Simulation summary

At the LDA level, Ag1 C2 Rb1 (P4_2/mmc, No. 131) (remark: doubtful: it relaxed to a cell whose proportions differ from the given one's by over 8%) shows a mean electron mass of 0.33 m_e. According to HSE06+D3, C8H4N2Se2 (P2_1/c, No. 14) (on the lattice of C8H4N2S2) (remark: doubtful) has a mean electron mass of 5.42 m_e. At the LDA level, Cd1 Ge1 Na2 O4 (I-4, No. 82) shows a mean electron mass of 0.35 m_e. According to GFN1-xTB (tight binding), S3 Zr1 (Cmcm, No. 63) (+0.5% uniaxial strain along [001]) (remark: doubtful: it relaxed to a cell whose proportions differ from the given one's by over 8%) has a mean electron mass of 0.58 m_e. According to r2SCAN, Na1 O4 Rb1 Zn3 (Cm, No. 8) has a mean electron mass of 0.29 m_e. According to rVV10, C4H9PO4S (Pc, No. 7) (+2% uniaxial strain along [001]) (remark: doubtful) has a mean electron mass of 2.20 m_e. At the HSE06+D3(BJ) level, Sc2BiSbS6 (Cm) shows a mean electron mass of 0.59 m_e. At the r2SCAN level, O8 Sb2 Sn1 Sr1 (C2/m, No. 12) shows a mean electron mass of 0.37 m_e.